Compound & Space group & Theory & Result \\
\hline
F6ScTl & R-3, rhombohedral & DFT (r2SCAN) & E_f -3.11 eV per atom \\
Br10CsP2Rb3 & Pmm2, orthorhombic & r2SCAN+D3(BJ) & V/N 35.4 Å³/atom \\
BiGaS2 & R-3m, rhombohedral & GAM & V/N 27.0 Å³/atom \\
MnPbSn & Ima2, orthorhombic & PET-OMat-S (machine-learned potential) & lowest optical phonon frequency at Γ (imaginary shown as negative) 69.64 cm⁻¹ \\